Calculated properties

optB88-vdW//rev-vdW-DF2 gives MoO₂I₂* dissociation to MoOI₂* + O* on B/Mo(321) with 16.2 B atoms/nm² (supercell area of 1.11 nm²) (remark: the same calculation in rev-vdW-DF2 missed its lab check on clean surfaces' barriers; the saddle has no imaginary mode on a rigid slab; the surface itself rearranges; the search may have missed a lower arrangement of the layer) a transition-state energy relative to the gas-phase reactant of -2.82 eV and a change in transition-state energy from the clean surface, with both energies relative to the gas of 3.92 eV.